First-principles data

* (010) TiSiO₄ surface (Cmmm), 15.6 Å thick: rigid-ion Morse (force field) surface energy 1.72 J/m2